Within PBEsol, the (101) surface of Zr2Si [I4/mcm] (10.3 Å film) is found to have a density of states within about 0.2 eV of the Fermi energy of 0.789 states/eV per atom. Within PBEsol, the (111) surface of fluorite-type CoSi2 [Fm-3m] (15.3 Å film) is found to have a density of states within about 0.2 eV of the Fermi energy of 0.475 states/eV per atom. Within PBEsol, ordered NbW$_{0.5}$Mo$_{1.5}$ [No. 35] is found to have a density of states within about 0.2 eV of the Fermi energy of 0.566 states/eV per atom. The (100) surface of CoPd3Ni2 [C2/m] (19.2 Å film) was studied in LDA, where its density of states within about 0.2 eV of the Fermi energy equals 1.312 states/eV per atom, its spin polarization near the Fermi level equals -72.88 % and its maximum site-projected spin moment equals 1.982 μB. Within PBEsol, the (010) face of PdNiGeSi [No. 11] (3.4 Å film) is found to have a density of states within about 0.2 eV of the Fermi energy of 0.604 states/eV per atom. The (010) surface of TiIrO4 [Cmmm] (9.7 Å film) was studied in PBE, where its density of states within about 0.2 eV of the Fermi energy equals 0.496 states/eV per atom. A (001) film of Co2GaAs (about 9 Å thick (on the ordered crystal's own axes), with Fe for the outermost Co) was studied in PBE, where its density of states within about 0.2 eV of the Fermi energy equals 0.812 states/eV per atom, its spin polarization near the Fermi level equals -36.66 % and its maximum site-projected spin moment equals 2.338 μB. Within r2SCAN, the (001) surface of Pd4Se [P-421c] (8.5 Å film) is found to have a density of states within about 0.2 eV of the Fermi energy of 0.658 states/eV per atom.